gas-phase dissociative electron attachment e⁻ + SeH(OSiMe3) → SeH + OSiMe3⁻
functional: CCSD(T)//ωB97X-D3(BJ)
remark: not checked against measurements
0 K thermochemical limit for the reaction: -0.31 eV

the gas-phase insertion GaF3 + GeH2 → Ga(GeH2F)F2
functional: ωB97X-D3(BJ)
internuclear separation of the reacting Ga–F bond in the first reactant: 1.73 Å
Mayer bond order in reactant 1 of the Ga–F bond involved in the reaction: 1.06
Hirshfeld charge of Ga in the first reactant: 0.83 e

substitutional Si on the C site near the SiO2/4H-SiC(1-100) interface, 0.2 Å deep in the a-SiO2 layer measured from interface 2, bonded to 1 O and 3 Si
functional: DFT (r2SCAN)
remark: one site in one model; one charge is only metastable; its depth differs with its charge; the same calculation in HSE06 missed its lab check
+2/+1 trap level above the valence band edge of 4H-SiC: -0.25 eV

reaction of Si(OH)3-OH with H3PO4 in water that breaks the Si-O bond, 1 M etchant, 2 more waters treated explicitly, associative channel
functional: ωB97M-V/SMD//B3LYP-D4
remark: this method missed its lab check
Eel(product complex) − Eel(separated reactants): -51.0 kJ mol⁻¹

the reaction Ta(CH3O)5(NH)* + H* → Ta(CH3O)4(NH)* + CH3OH* on N-terminated ε-TaN(10-11)
functional: optB88-vdW//rev-vdW-DF2
remark: the same calculation in rev-vdW-DF2 missed its lab check; a much lower path may exist; further bonds break past the saddle
ETS − EIS, with the reactants adsorbed separately as the initial state: 2.26 eV

sapphire (aluminum(III) oxide), C(O)-Mg(Al) pair, charge -1, spin 1, about C1 symmetry, nucleus: Al with 5 O at 1.85 to 1.99 Å and 1 C at 2.07 Å, 2.07 Å from the atom with the most spin
functional: r²SCAN on HSE06 geometries
remark: the isotropic part lacks core polarization
²⁷Al isotropic hyperfine coupling constant: 35.6 MHz
b(²⁷Al) = (A∥ − A_iso)/2: 5.98 MHz

adlayer of vtms on Al/Cu-terminated θ-CuAl2(101), 1.88 nm² cell, vtms: vinyltrimethylsilane, SiC5H12
functional: optB88-vdW//rev-vdW-DF2
remark: not checked against measurements; the surface itself rearranges
mean energy of adsorption per adsorbed species at 3.2 nm⁻² (more negative = stronger binding, zero = unbound): -0.74 eV

ZrCl4 + HN(CH3)2 → Zr(N(CH3)2)Cl3 + HCl (protonolysis, gas phase)
functional: r²SCAN-D4//ωB97X-D3(BJ)
remark: the same calculation in ωB97M-V missed its lab check on transition metals' reaction enthalpies
ΔH of reaction at 298 K: 59.8 kJ mol⁻¹